Simulation summary

The (100) surface plane of In6GaSn2 [C2/m] (12.4 Å thick layer) was studied in DFT-HSE06 (remark: doubtful: it includes the strain energy of another functional's geometry), where its surface energy γ equals 0.44 J m-2.

Within DFT-HSE06, the (010) surface plane of Cs2Al2P2S [C2/m] (9.9 Å thick layer) is found to have an EA of 1.74 eV.

The (110) surface plane of Sc3BC3 [P4/mmm] (9.3 Å thick layer) was studied in DFT (LDA), where its WF equals 4.13 eV.

Within DFT-PBEsol, RuCo3Ni3 [R3m] is found to have a net spin moment of 0.88 μB per atom.

HfCoGe [P4/nmm] was studied in DFT-r2SCAN, where its unit-cell parameter a equals 3.786 Å and its c-axis length equals 6.354 Å.

Within LAK, Bi substituting for Cd in chalcopyrite CdSiAs2 [I-42d] (1 in 8) (remark: doubtful: it includes the strain energy of another functional's geometry) is found to have a ΔE_sub of 2.49 eV.

rhombohedral LaGaO3 was studied in r2SCAN+D3(BJ)-ATM, where its conduction-band effective mass equals 0.49 mₑ.

The (100) surface plane of Al5P2Sb3 [Imm2] (4.2 Å thick layer) was studied in DFT-PBEsol, where its calculated minimum vertical band gap equals 1.643 eV.

A neutral nickel vacancy defect (site 2 of 4) in RhCoNi4Al6 [Pmm2] (24-atom supercell) was studied in DFT-PBEsol, where its density of states within about 0.4 eV of the Fermi energy equals 0.455 states/eV per atom, its spin polarization near the Fermi level equals -0.52 %, its total magnetization of the cell equals 0.849 μ_B and its highest spin moment of any atom equals 0.373 μ_B.

A neutral platinum antisite on the aluminum site in Zr3PtCu2Al3 [P31m] (relative to the pure elements, supercell of 27 atoms) was studied in DFT-PBEsol, where its ΔEf equals 0.08 eV.

Cd substituting for Al in GdAlO3 perovskite [Pnma] (1 in 8) was studied in DFT-r2SCAN, where its total magnetization of the cell equals 57 μ_B and its highest spin moment of any atom equals 6.928 μ_B.

Within rev-vdW-DF2, manganese at the titanium position in TiSi2 [P3212] (substituted fraction x = 1/9) is found to have a density of states within about 0.4 eV of the Fermi energy of 0.400 states/eV per atom.

The (11-20) surface of MoRu2Co [P-6m2] (5.4 Å film) was studied in DFT-HSE06 (remark: doubtful: it includes the strain energy of another functional's geometry), where its surface energy γ equals 2.28 J m-2.

Gallium at the mercury position (site 1 of 2) in Hg2GeSiAs4 [I-4] (substituted fraction x = 1/8) was studied in SOGGA (remark: doubtful: it includes the strain energy of another functional's geometry), where its ΔE_sub equals -0.21 eV.

Lead at the aluminum position (9-fold site) in La3Cu2Al3 [P21/m] (substituted fraction x = 1/12) was studied in DFT-PBEsol, where its density of states within about 0.4 eV of the Fermi energy equals 0.782 states/eV per atom.

The (010) surface plane of Ni3Cu [C2/m] (6.2 Å thick layer) was studied in HISS (remark: doubtful: the run may have ended in a false, metastable or unconverged electronic or spin state), where its density of states within about 0.2 eV of the Fermi energy equals 0.203 states/eV per atom, its spin polarization near the Fermi level equals 13.94 % and its highest spin moment of any atom equals 0.996 μ_B.